Computed values

Compound & Case & Theory & Enthalpy of reaction at 298 K [eV] \\
\hline
the reaction Ni(tmeda)Cl2(g) → Ni(s) + tmeda(g) + Cl2(g) & tmeda: tetramethylethylenediamine & CCSD(T) with measured sublimation enthalpies & 3.45 \\